a film of Pnnm platinum digermanide (010) on I4mm BST50 (110) [perovskite (100)] was studied in r2SCAN+rVV10, where its smallest cross-interface atomic separation equals 1.88 Å and its interface dipole equals 0.80 eV.
I41md NbP(103) on C2/m In2Si2O7(110) was studied in r2SCAN+rVV10, where its smallest cross-interface atomic separation equals 2.17 Å and its interface dipole equals 0.21 eV.
a film of I4/mcm dinickel boride (101) on Fm3̄m scandium nitride (100) was studied in r2SCAN+rVV10, where its smallest cross-interface atomic separation equals 1.95 Å and its interface dipole equals 1.59 eV.
a film of P4/mbm V₃B₂ (100) on F4̄3m aluminum phosphide (110) was studied in r2SCAN+rVV10, where its smallest cross-interface atomic separation equals 2.11 Å and its interface dipole equals -0.34 eV.
Within r2SCAN+rVV10, a film of R32 trinickel diselenide (011̄2) on I4̄2d silver indium selenide (110) is found to have a smallest cross-interface atomic separation of 2.34 Å and an interface dipole of 0.05 eV.
Within r2SCAN+rVV10, P4/mmm TiAlN2(001) [rock salt (100)] on R-3m Bi4Te3(10-11) is found to have a smallest cross-interface atomic separation of 2.72 Å and an interface dipole of -2.98 eV.
Within r2SCAN+rVV10, a film of Pnma SrNbO₃ (100) on Fddd silver selenate (011) is found to have a smallest cross-interface atomic separation of 1.82 Å and an interface dipole of -2.41 eV.
a film of Fm3̄m silver (111) on Cm ScAl₃N₄ (010) [wurtzite (11-20)] was studied in r2SCAN+rVV10, where its smallest cross-interface atomic separation equals 2.25 Å and its interface dipole equals 0.96 eV.
a film of R3̄m antimony (0001) on P4₁2₁2 tellurium dioxide (101) was studied in r2SCAN+rVV10, where its smallest cross-interface atomic separation equals 3.28 Å and its interface dipole equals -0.05 eV.
Fd-3m Bi2Ir2O7(100) on I4/mmm Ba2ZrS4(001) was studied in r2SCAN+rVV10, where its smallest cross-interface atomic separation equals 2.15 Å and its interface dipole equals 0.84 eV.
Within r2SCAN+rVV10, Pnnm CrB4(001) on I4122 CdAs2(110) is found to have a smallest cross-interface atomic separation of 2.16 Å and an interface dipole of 0.76 eV.
P-3m1 Sc2C(0001) on P63mc ZnO(0001)A was studied in r2SCAN+rVV10, where its smallest cross-interface atomic separation equals 2.03 Å and its interface dipole equals -1.31 eV.
Within r2SCAN+rVV10, Fm-3m Co2MnGe(111) on Pnma YCuS2(001) is found to have a smallest cross-interface atomic separation of 2.24 Å and an interface dipole of -1.11 eV.
Within r2SCAN+rVV10, a film of P6̄m2 niobium nitride (101̄0) on P6₃mc beryllium oxide (112̄0) is found to have a smallest cross-interface atomic separation of 2.80 Å and an interface dipole of -0.11 eV.
Within r2SCAN+rVV10, a film of Fm3̄m yttrium phosphide (100) on I4₁/amd hafnium silicate (110) is found to have a smallest cross-interface atomic separation of 2.34 Å and an interface dipole of -0.49 eV.
Pm-3m HoHg(110) on R-3m Ca2PI(10-14) was studied in r2SCAN+rVV10, where its smallest cross-interface atomic separation equals 2.76 Å and its interface dipole equals 1.23 eV.